First-principles data

- Mo (space group Im$\bar{3}$m, #229), pure shear stress on the (110) plane in the [1$\bar{1}$0] direction: GGA-PBEsol (remark: the same calculation in r2SCAN missed its lab check) ideal shear strength (first peak of the true stress) 18.7 GPa
- GaN (space group P6$_{3}$mc, #186), ordered Al-for-Ga substitution (1 per 8 Ga sites), WZ structure, P3m1 Ga$_{7}$AlN$_{8}$ cell, charge state q = 0, (10$\bar{1}$0)[$\bar{1}$2$\bar{1}$0] shear loading, other σ$_{ij}$ = 0: r²SCAN (remark: not checked against measurements; earlier instabilities weren't tested) ideal shear strength (first peak of the true stress) 20.8 GPa, engineering shear strain at the peak stress 28 %, change in the ideal shear strength from the pure host's 0.3 %
- Si (space group Fd$\bar{3}$m, #227), pure shear stress on the (110) plane in the [1$\bar{1}$0] direction: HSE06 on r2SCAN geometries (remark: the same calculation in r2SCAN missed its lab check; a rough estimate, from a coarse k-mesh) ideal shear strength (estimated at r2SCAN's peak strain) 10.3 GPa
- AlN (space group P63mc), ordered alloy with P on 1 of 8 N sites, wurtzite structure, neutral Al8N7P cell of symmetry P3m1, in shear on (10-10) along [-12-10], other stresses relaxed: HSE06 on r2SCAN geometries (remark: not checked against measurements; earlier instabilities weren't tested) ideal shear strength (estimated at r2SCAN's peak strain) 13.6 GPa
- LiNbO3 (space group R3c), LiNbO3-type structure, in shear on (01-12) along [0-111], other stresses relaxed: HSE06 on r2SCAN geometries (remark: the same calculation in r2SCAN missed its lab check) ideal shear strength (estimated at r2SCAN's peak strain) 9.54 GPa
- RuAl (space group Pm$\bar{3}$m, #221), pure shear stress on the (001) plane in the [100] direction: GGA-PBEsol (remark: the same calculation in r2SCAN missed its lab check; in r2SCAN an instability sets in before the peak) ideal shear strength (first peak of the true stress) 23.5 GPa
- CoSi$_{2}$ (space group Fm$\bar{3}$m, #225), C1 fluorite lattice, fully relaxed shear along [110] on the (001) plane: RPBE (remark: the same calculation in r2SCAN missed its lab check; in r2SCAN an instability sets in before the peak) ideal shear strength (first peak of the true stress) 22.7 GPa
- GaAs (space group F$\bar{4}$3m, #216), (111)[11$\bar{2}$] shear at a constant hydrostatic pressure of 4 GPa, other stress components relaxed, stress and strain relative to the hydrostatic state: RPBE (remark: not checked against measurements) ideal shear strength (first peak of the true stress) 4.90 GPa, engineering shear strain at the peak stress 28 %
- SiC (space group P6$_{3}$mc, #186), 4H phase, sheared along [1$\bar{1}$00] on (0001), remaining stresses zero: r²SCAN (remark: this method missed its lab check) ideal shear strength (first peak of the true stress) 34.4 GPa, ratio of the ideal strength to the shear modulus 0.199
- C (space group Fd$\bar{3}$m, #227), pure shear stress on the (110) plane in the [001] direction: RPBE (remark: the same calculation in r2SCAN missed its lab check) ideal shear strength (first peak of the true stress) 81.7 GPa
- TaN (space group P$\bar{6}$m2, #187), WC structure, sheared on the (0001) plane in the [2$\bar{1}$$\bar{1}$0] direction, all other stresses zero: r²SCAN (remark: this method missed its lab check; in r2SCAN an instability sets in before the peak) ideal shear strength (first peak of the true stress) 40.4 GPa, ratio of the ideal strength to the shear modulus 0.161
- SiO2 (space group P3121), α-quartz structure, in shear on (01-11) along [2-1-10], other stresses relaxed: RPBE (remark: the same calculation in r2SCAN missed its lab check; the indices depend on the axes' setting, which may be turned 180° about c from the usual one) ideal shear strength (first peak of the true stress) 14.6 GPa